1. AlKHF3 [No. 47]: r²SCAN+rVV10 volume 12.6 Å³/atom